Computed values

When SrCaTi2N4 (P4mm) is calculated with DFT (r2SCAN) (remark: without LO-TO splitting), the top zone-centre optical mode is 836 cm^-1.
When MoPd6Al (P4/mmm) is calculated with DFT (PBEsol) (remark: without LO-TO splitting), the top zone-centre optical mode is 244 cm^-1.
We ran SevenNet-l3i5 (machine-learned potential) on KLa2RuO6 (C2/m) (remark: not the ground state; without LO-TO splitting) and found that its top zone-centre optical mode is 635 cm^-1.
We ran DFT (PBEsol) on Al5PAs2Sb2 (Imm2) (remark: without LO-TO splitting) and found that its top zone-centre optical mode is 414 cm^-1.